We ran r2SCAN+rVV10 on a Pca2_1 ZrO$_2$ (111) slab in vacuum (5 cation layers) (polar axis along c, 3 NH$_3$ adsorbed on each surface per 46 Å² cell) (remark: not checked against measurements; sensitive to the arrangement of H; the k-mesh can miss a band edge) and found that its IP of the P+ surface is 3.13 eV and its IE of the P⁻ face is 4.44 eV.
When a free-standing (100) slab of tetragonal (P42/nmc) HfO$_2$ with 8 cation layers (4 adsorbed H$_2$O per face per 37 Å² surface unit cell, indices based on a 3.6 × 3.6 × 5.2 Å unit cell) is calculated with r2SCAN+rVV10 (remark: the same calculation in HSE06 missed its lab check; it may have no barrier to the lower form; some molecules are loosely bound and turn easily; sensitive to the arrangement of H; only metastable; the k-mesh can miss a band edge), the ionisation energy from the bulk band edge (face with the higher vacuum level) is 7.36 eV and the bulk-referenced ionization potential on the side with the lower vacuum level is 6.77 eV.
When a Pca2_1 Hf$_{0.5}$Zr$_{0.5}$O$_2$ (101) slab in vacuum (8 cation layers) ([001] polar axis, Hf and Zr on alternating atomic planes, H$_2$O adsorbed on both surfaces at 2 per 37 Å² each) is calculated with one-shot HSE06 on r2SCAN+rVV10 orbitals and geometries (remark: this method missed its lab check; it may have no barrier to the lower form; sensitive to the arrangement of H; only metastable; the k-mesh can miss a band edge), the ionization energy from the bulk VBM at the positive polar surface is 5.65 eV and the bulk-referenced IP on the negative side of the polarization is 8.64 eV.